Calculated properties

crystal & space group & system & functional & remark & smallest-magnitude principal value of the ⁷³Ge hyperfine tensor [MHz] & principal HFCC A(⁷³Ge), intermediate in magnitude [MHz] & largest-magnitude principal value of the ⁷³Ge hyperfine tensor [MHz] \\
\hline
wurtzite AlN & P63mc & Ge on Al's site next to Ge on Al's site, charge -1, spin 1/2, about Cs symmetry, nucleus: Ge with 4 N at 1.88 to 2.01 Å, part of the defect and with the most spin & HSE06 & this charge is never the stable one; the isotropic part lacks core polarization & -606 & -606 & -633 \\